Calculated properties

compound & method & valence offset (film less substrate) [eV] & conduction offset (film less substrate) [eV] \\
\hline
cubic MgO(100)/orthorhombic SnS(100) heterointerface & r2SCAN+rVV10 with HSE06 band edges & -1.81 & 3.65 \\